## Ga2AsCl in Pmn2_1, -1% (001) biaxial strain
DFT (PBEsol) results
calculated band-gap energy: 0.9 eV